At the HSE06 on r2SCAN+rVV10 geometries level, hexagonal AlN (layered, sheets fixed flat) with an average In cation-site occupancy of 8.33% and the dopants limited to every second layer perpendicular to c (Al44In4N48 periodic cell, no epitaxial constraint, relaxed lattice) (remark: this method missed its lab check) shows a calculated energy gap (counting any defect levels) of 4.04 eV. At the detailed balance with unit sticking on optB88-vdW//rev-vdW-DF2 level, SiBr2 on Si-terminated Mo5Si3(110) (remark: the same calculation in rev-vdW-DF2 missed its lab check on binding energies) shows a log10(k_d/s⁻¹) for desorption at 200 °C of -10.0, a log10(k_d/s⁻¹) for desorption at 300 °C of -5.3 and a log10(k_d/s⁻¹) for desorption at 400 °C of -2.0.